Calculated properties

Calculations on hexagonal Hg₃Eu (0001) (P6₃/mmc) (t_film = 10.1 Å) with HSE06 (remark: not the ground state) yield a calculated band gap of 0.00 eV.
Calculations on orthorhombic Zn₆Au₂CuTa₃ (Cmmm) with HSE06 yield a calculated band gap of 0.00 eV.
With HISS, we obtain for the (110) surface of Al2PAs (I-42d) (7.9 Å film) a calculated band gap of 2.27 eV.
Calculations on trigonal Cr₄Mo₃V₂ (10-10) (P-3m1) (t_film = 3.6 Å) with HSE06 yield a calculated band gap of 0.00 eV.
With HISS, we obtain for hexagonal Pt₂YbB (11-20) (P6₂22) (t_film = 8.9 Å) a calculated band gap of 0.00 eV.
With HSE06, we obtain for tetragonal FeScGe (100) (I4/mmm) (t_film = 7.8 Å) a calculated band gap of 0.00 eV.
With r²SCAN, we obtain for tetragonal Zr₂Mn₂CGe₂ (100) (I4/mmm) (t_film = 5.7 Å) a calculated band gap of 0.00 eV.
Calculations on monoclinic AuY (P2₁/m) with r²SCAN yield a calculated band gap of 0.00 eV.